Simulation summary

ScTaB4 (Pmmm, no. 47), -1.5% in-plane biaxial strain, (001)-oriented (hexagonal parent {10-10}) by GGA-PBE → mean density of states in a window of roughly ±0.4 eV centred on E_F 0.114 states/eV per atom
Cs-I by GGA-PBEsol → mean density of states in a window of roughly ±0.4 eV centred on E_F 1.183 states/eV per atom, modulus of rigidity (Hill average) 0.72 GPa, VRH-averaged elastic modulus E 1.95 GPa, elastic tensor component C11 2.36 GPa, elastic tensor component C12 1.97 GPa, elastic tensor component C44 1.59 GPa; vs experiment: shear modulus = 0.65 GPa (bcc), Young's modulus = 1.72 GPa (bcc), C11 = 2.47 GPa (bcc, single crystal, 78 K), C12 = 2.06 GPa (cubic, single crystal, 78 K), C44 = 1.44 GPa (bcc, single crystal, 280 K)
Hf2S (P63/mmc, no. 194), Cl-on-S substitution, 1 out of 8 by MS2 (remark: doubtful) → mean density of states in a window of roughly ±0.4 eV centred on E_F 0.479 states/eV per atom
Ta3Zr2NbSn2 (Pm, no. 6) by GGA-PBE → mean density of states in a window of roughly ±0.4 eV centred on E_F 1.139 states/eV per atom, Ta3Nb3Sn2–Ta3Zr3Sn2 mixing energy (Pmm2 endmembers as reference) 10.93 meV/atom
C15 YIr2 (Fd-3m), neutral H interstitial, 24-atom cell by GGA-PBEsol (remark: doubtful: the average over energy may be far from the value at the Fermi level itself, and can even change the other way) → mean density of states in a window of roughly ±0.4 eV centred on E_F 0.693 states/eV per atom
hP12-WB2 (P63/mmc), neutral B vacancy (site 1 of 3), 48-atom cell by GGA-PBEsol → mean density of states in a window of roughly ±0.4 eV centred on E_F 0.293 states/eV per atom
CuAl7 (C2/m, no. 12), neutral Cu-on-Al antisite (site 3 of 4), supercell of 32 atoms by vdW-DF-cx → mean density of states in a window of roughly ±0.4 eV centred on E_F 0.367 states/eV per atom
CeIr3 (R-3m) by GGA-PBEsol (remark: doubtful: the average over energy may be far from the value at the Fermi level itself, and can even change the other way) → mean density of states in a window of roughly ±0.4 eV centred on E_F 1.546 states/eV per atom